Formula	Case	Functional	Remark	Absolute IR intensity A per cell (E-field perpendicular to the surface) [km/mol]
(1̄11)-oriented monoclinic HfO₂ with a bare surface	band of the Hf-F stretch of F bonded to Hf and Mo (mixed with the symmetric Mo-F stretch of F bonded to Hf and Mo; the highest in wavenumber of 3 such; one mode per cell) at the reacting site after the step MoF6 → MoF5* + F*, 1.3 nm² per periodic cell	rev-vdW-DF2	not checked against measurements; other bonds also changed, which the equation doesn't show; the product may have lower forms	130